Computed values

Q: What does SCAN give for MnFeCo3Pt3 (space group P4mm)?
A: The calculated bandgap energy is 0.00 eV.

Task: estimate the r2SCAN0 result for Mg3Hg3Se5Te (space group P3m1, No. 156).
Answer: calculated bandgap energy 0.98 eV

In the lab, unstrained WO3 (P21/c) shows a band gap of 2.7 eV.
Q: What does r²SCAN give for WO3 (tungstia) (space group R-3c, No. 167) (with the lattice vectors of IrO3)?
A: The calculated bandgap energy is 2.11 eV.

Task: estimate the SOGGA11 result for CrP (chromium(III) phosphide) (space group I4_1md, No. 109) (with the lattice vectors of VP).
Answer: calculated bandgap energy 0.00 eV

Q: What does rVV10 give for Ti2Nb3Co5 (space group P4/mmm, No. 123) (with the lattice vectors of Ti2Nb3Ru5)?
A: The calculated bandgap energy is 0.00 eV.

Task: estimate the HSE06 result for Sn2NbPbO6 (space group P4mm).
Answer: calculated bandgap energy 0.00 eV

Task: estimate the HISS result for Ti2Cu3 (space group I4/mmm) (+1.5% shear strain between [001] and [100]).
Answer: calculated bandgap energy 0.00 eV

Task: estimate the PBEsol result for Pb4HgTe5 (space group I4/mmm).
Answer: calculated bandgap energy 0.00 eV

Q: What does HSEsol+SOC give for 2H-tantalum disulphide ([1-100] axis strained by +2.4%, remaining dimensions unchanged)?
A: The calculated bandgap energy is 0.00 eV.

Task: estimate the HSEsol result for Y2Cr2Si3 (space group C2/m, No. 12).
Answer: calculated bandgap energy 0.00 eV

Q: What does evGW@r2SCAN give for Ba4BiTe2I (space group I4/mmm)?
A: The calculated bandgap energy is 1.61 eV.

As measured, Sn (α (gray tin), Fd-3m) at ambient pressure has a band gap of 0.0 eV (zero-gap).
Task: estimate the HSE06 result for bcc Sn (space group Im-3m) (at 1.5 GPa).
Answer: calculated bandgap energy 0.00 eV

Task: estimate the HSEsol result for GaAl5As4Sb2 (space group P3m1, No. 156) (applied [0001]–[1-100] shear of +3.6%).
Answer: calculated bandgap energy 0.53 eV

Q: What does PBEsol give for VMnFeMg (space group P-43m, No. 215) (remark: doubtful)?
A: The calculated bandgap energy is 0.00 eV.

Q: What does HSE12 give for Na2Sb2SeS3 (space group C2/m, No. 12)?
A: The calculated bandgap energy is 1.66 eV.

Task: estimate the B1WC result for NaNbS2 (space group P-6m2) (-3% biaxial strain in the (0001) plane).
Answer: calculated bandgap energy 1.26 eV

In experiments on VC (NaCl type, Fm-3m), the band gap is 0 eV (a metal, no gap).
Task: estimate the PBEsol+DMFT result for VC (space group P-6m2).
Answer: calculated bandgap energy 0.00 eV

Q: What does LMBJ give for TlAsP2S6 (space group P2_1, No. 4)?
A: The calculated bandgap energy is 2.82 eV.

Task: estimate the PBEsol result for Pd4CuIn5 (space group P3m1, No. 156) (-2% equibiaxial strain in (0001)).
Answer: calculated bandgap energy 0.00 eV

Q: What does r²SCAN give for Ag5Pd5Sn2 (space group Pmm2, No. 25) (Pmm2 configuration, 17% heteroatomic pairs)?
A: The calculated bandgap energy is 0.00 eV.

Q: What does HSE06 give for Hg3SnZnTe5 (space group R3m, No. 160)?
A: The calculated bandgap energy is 0.00 eV.

Task: estimate the PBEsol result for ScAg2O4 (space group I41/a) (+1.5% uniaxial strain along [001], other dimensions held).
Answer: calculated bandgap energy 0.00 eV

Task: estimate the HSE06 result for Pb3Ge5Se2Te6 (space group Cm, No. 8) (+0.5% [100] uniaxial strain).
Answer: calculated bandgap energy 0.74 eV

Task: estimate the MS1 result for SbN9 (space group R-3, No. 148).
Answer: calculated bandgap energy 3.15 eV

Task: estimate the HSE06 result for HfPdNiAl (space group F-43m, No. 216) (with the lattice vectors of HfPdAuAl).
Answer: calculated bandgap energy 0.00 eV

Experiment gives unstrained Ni3Sn4 (C2/m) a band gap of 0 eV (metallic, no gap).
Task: estimate the HSEsol result for Ni3Sn4 (space group C2/m) (-3.6% uniaxial strain along [100], other dimensions held).
Answer: calculated bandgap energy 0.00 eV

Q: What does HSE06+D3(BJ) give for GeP2O6F2 (space group P-3, No. 147)?
A: The calculated bandgap energy is 7.32 eV.

Q: What does PBEsol+D3(BJ) give for NaAlSiS4 (space group I-4, No. 82)?
A: The calculated bandgap energy is 3.92 eV.

Q: What does HSE06 give for MgLi2SiS4 (space group C2, No. 5)?
A: The calculated bandgap energy is 4.44 eV.

Q: What does HSE06 give for In7N3Sb2As2 (space group P1, No. 1) (external pressure of 1.5 GPa)?
A: The calculated bandgap energy is 0.00 eV.

Task: estimate the HSEsol result for Ti2BiSb3 (space group Fmm2, No. 42) (+1% equibiaxial strain in (001)).
Answer: calculated bandgap energy 0.00 eV

Task: estimate the LDA result for AgCuAl2S4 (space group I-42m, No. 121).
Answer: calculated bandgap energy 1.47 eV